| crystal | symmetry | system | functional | remark | result |
|---|---|---|---|---|---|
| tetragonal TiTaNiAu | No. 99 | Ni-site Cu (CuNi), 1 of 8 replaced | r²SCAN | - | near-Fermi-level density of states (DOS, window half-width ≈ 0.4 eV) 0.491 states/eV per atom |
| KHgSe | - | (001)-cut slab, thickness t ≈ 7 Å (ordered-cell indices) | r²SCAN | - | conduction band minimum below the vacuum level 2.14 eV |
| monoclinic In7AlAs5Sb3 | No. 6 | As-site Te (TeAs) (site 1 of 5), 1 of 10 replaced | GGA-PBEsol | doubtful: it includes the strain energy of another functional's geometry | substitutional energy 0.25 eV |
| Ga2Ti2O7 | P21/c | Zn substituting for Ga, 1 in 8 | r²SCAN | - | total spin moment per cell 1 μB; max. atomic spin moment ms 0.592 μB |
| hexagonal CsIrS2 | No. 194 | (11-20) slab, 7.5-Å-thick slab | HSE | - | valence band maximum below the vacuum level 3.47 eV |
| Fr2ScAgCl6 | Fm-3m | (110) surface, 11.0 Å film | GGA-PBEsol | - | surface energy per unit area 0.20 J/m2 |
| orthorhombic Nb6Ta4MoTi | No. 44 | - | MACE-MPA-0 (machine-learned potential) | - | formation energy -0.01 eV/atom |
| tetragonal La2Ir3CuP4 | No. 115 | neutral B in an interstitial position (B_i), 30 atoms/cell | v2-sregTM | - | near-Fermi-level density of states (DOS, window half-width ≈ 0.4 eV) 0.351 states/eV per atom |